HSE06 predicts that a (100)-cut slab of GaSb (with a thickness of about 14 Å) has a work function of 4.34 eV.
PBEsol gives a neutral vacancy on the ruthenium sublattice (next to 2 Pt and 10 Ru) in PtRu5 (space group P-62m, hexagonal) (36-site supercell, μ_Ru at the Ru-rich limit) a formation energy of 2.37 eV.
MACE-MPA-0 (machine-learned potential) gives BiSc2S (11-20) (space group R-3m, rhombohedral) (5.7 Å thick layer) a surface energy of 0.76 J/m2.
r2SCAN+D3(BJ) predicts that neutral lanthanum on the hafnium site in Hf2LaNaO6 (space group Imm2, orthorhombic) (30-atom supercell) has a net spin moment of the cell of 1 μB and a largest spin moment on one atom of 0.493 μB.
HSEsol gives boron replacing nitrogen (site 4 of 5) in Zr6HfC2N5 (space group Imm2, orthorhombic) (1 in every 10 substituted) a density of states within about 0.4 eV of the Fermi level of 0.219 states/eV per atom.
r2SCAN predicts that neutral germanium on the tellurium site in CdCu2GeS2Te2 (space group Fmm2, orthorhombic) (32-atom supercell) has a mean outward shift of the defect site's first shell of neighbours of -0.169 Å and a largest shift of a host atom of 0.286 Å.
PBEsol+DMFT gives VOF2 (space group Imm2, orthorhombic) a largest lasting moment of a d shell in the paramagnet of 1.054 μB and a largest instantaneous moment of a d shell of 1.561 μB.
CHGNet 0.3.0 (machine-learned potential) predicts that AgScSe2 (010) (space group P212121, orthorhombic) (9.8 Å thick layer) has a surface energy of 0.26 J/m2.
r2SCAN+SOC predicts that silicon replacing titanium in AgTi2 (space group I4/mmm, tetragonal) (1 in every 18 substituted) has a substitution energy of -0.67 eV.
PBEsol predicts that neutral scandium on the zinc site (site 1 of 2) in AlZn3Sc4 (space group R-3m, rhombohedral) (vs. pure elements, 32 atoms/cell) has a formation energy of 1.94 eV.
MACE-MPA-0 (machine-learned potential) gives Al3CuAg4 (110) (space group P2/m, monoclinic) (4.9 Å thick layer) (remark: doubtful: the cells may differ in a second way, such as a distortion that only some of them made, so their differences needn't come from the stated change) a surface energy of 0.61 J/m2.
OFR2 gives Sn2ZrHf2Se10 (space group P-1, triclinic) a density of states within about 0.4 eV of the Fermi level of 0.260 states/eV per atom.